When thermal ALD of Ir on Ir(111) from Ir(C2H4)2Cp, then HI, then H2 (doses: 10 Pa for 2 s then 100 Pa for 10 s then 100 Pa for 10 s, with 5 s purges) is calculated with a mean-field microkinetic model on optB88-vdW//rev-vdW-DF2 (worse than guessing on published processes) (remark: this model missed its lab check; the model has no sink for the precursor's carbon, so any that stays limits growth; no growth of Ir, with solid C favoured; that may be false, as this functional puts deposition too far uphill; not yet steady), the net number of Ir atoms deposited per unit area per cycle at 200 °C is 0.034 atoms/nm².